DFT results

Os/CdSe(10-10) contact / r²SCAN with HSE06 band edges (remark: this method failed a lab check: a barrier's change between two contacts on one III–V crystal; this method failed a lab check: a barrier's change between two nitrides or other such compounds on Si or Ge) / electron barrier: -0.451 eV / hole barrier: 1.87 eV
cubic BaMoO3(110)/cubic BAs(110) / r²SCAN+rVV10 with HSE06 band edges (remark: this method failed a lab check: a barrier's change between two metals on one substrate) / electron barrier: 1.45 eV / hole barrier: 0.305 eV
Fm-3m Pt(111) on R3m GeTe(11-20) / r²SCAN+rVV10 with HSE06 band edges (remark: this method failed a lab check: a barrier's change between two metals on one substrate) / electron barrier: 0.667 eV
monoclinic Pt3Si(110)/cubic BeS(110) / r²SCAN+rVV10 with HSE06 band edges (remark: this method failed a lab check: a barrier's change between two metals on one substrate) / electron barrier: 1.86 eV / hole barrier: 2.22 eV
Ga(010)–MoSe2 monolayer interface / r²SCAN+rVV10 with HSE06 band edges (remark: this method failed a lab check: a barrier's change between two contacts, against spectra) / electron barrier: 0.674 eV / hole barrier: 1.13 eV
full-Heusler Co2FeAl(110)/α-CaF2(110), coincidence cell 2 / r²SCAN+rVV10 with HSE06 band edges (remark: this method failed a lab check: a barrier's change between two metals on one substrate) / electron barrier: 3.33 eV / hole barrier: 6.16 eV
3C-Ag(111)/cubic K2Se(111) / r²SCAN+rVV10 with HSE06 band edges (remark: this method failed a lab check: a barrier's change between two metals on one substrate) / electron barrier: 0.953 eV / hole barrier: 2.01 eV
GaN–a-P0.7Hf0.3O2.35 interface / r²SCAN with hybrid band edges (remark: a learned potential made the glass; this method failed a lab check: barrier for electrons) / electron barrier: 3.94 eV
cubic Fe(100)/orthorhombic SrSnO3(010) / r²SCAN+rVV10 with HSE06 band edges (remark: this method failed a lab check: a barrier's change between two metals on one substrate) / electron barrier: 0.213 eV / hole barrier: 3.36 eV
PdCoO2/GaAs(100) contact / r²SCAN with HSE06 band edges (remark: this method failed a lab check: a barrier's change between two contacts on one III–V crystal; this method failed a lab check: a barrier's change between two nitrides or other such compounds on Si or Ge) / electron barrier: 0.398 eV / hole barrier: 0.827 eV
face-centered cubic Au(100)/β-Li3Sb(100) / r²SCAN+rVV10 with HSE06 band edges (remark: this method failed a lab check: a barrier's change between two metals on one substrate) / electron barrier: 0.929 eV / hole barrier: 0.0998 eV
Fe(110)/rutile-structured GeO2(110) interface / r²SCAN+rVV10 with HSE06 band edges / electron barrier: 0.806 eV
rutile-type RuO2(100)/trigonal SiO2(10-10) / r²SCAN+rVV10 with HSE06 band edges (remark: this method failed a lab check: a barrier's change between two metals on one substrate) / electron barrier: 4.54 eV / hole barrier: 3.32 eV
Fm-3m Al(110) on Pnma Li3PO4(100) / r²SCAN+rVV10 with HSE06 band edges (remark: this method failed a lab check: a barrier's change between two metals on one substrate) / electron barrier: 2.79 eV / hole barrier: 5.17 eV
bct In(101)/orthorhombic perovskite YScO3(001) / r²SCAN+rVV10 with HSE06 band edges (remark: this method failed a lab check: a barrier's change between two metals on one substrate) / electron barrier: 2.93 eV / hole barrier: 3.37 eV
cubic CoSi(100)/B1 MgO(100), coincidence cell 2 / r²SCAN+rVV10 with HSE06 band edges (remark: this method failed a lab check: a barrier's change between two metals on one substrate) / electron barrier: 2.50 eV / hole barrier: 4.19 eV